We ran DD-PBE0 on HSE06 geometries on a nearest-neighbor Zn_Al–Zr_Al pair in α-aluminium oxide (R-3c) (charge -1, spin 1/2, about C1 symmetry, nucleus: Al with 6 O at 1.85 to 2.01 Å, 3.52 Å from the atom with the most spin) and found that its quadrupole coupling constant C_Q(²⁷Al) is -5.81 MHz and its Voronoi atomic spin population ρ is 0.004 electrons.

We ran HSE06 on a nearest-neighbor Ca_Al–Hf_Al pair in wurtzite aluminium nitride (P6_3mc) (charge -1, spin 1/2, about C1 symmetry, nucleus: Al with 4 N at 1.81 to 1.90 Å, 3.29 Å from the atom with the most spin) and found that its quadrupole coupling constant C_Q(²⁷Al) is -4.09 MHz, its EFG asymmetry (V_xx − V_yy)/V_zz is 0.70, its Voronoi atomic spin population ρ is 0.008 electrons, its spin-up minus spin-down s occupation in the atom's PAW sphere is 0.004 electrons, its N_p↑ − N_p↓ in the atom's PAW sphere is 0.003 electrons and its d contribution to the site's PAW-sphere spin magnetisation is 0.001 electrons.